DFT results

crystal  space group  case  method  (114) surface energy (lowest-energy termination) [J/m^2]
Ca3Cu4Ge4  Immm  face: (1 1 4)  r2SCAN+rVV10  1.08